{"formula": "ordered Al0.75Ga0.25P0.5As0.5", "sg": "#38", "case": "uniaxial strain ε = -1.6% along [100]", "xc": "r²SCAN", "longest distance from P to its first shell of neighbours [Å]": 2.387, "mean transverse strain [%]": 0.377}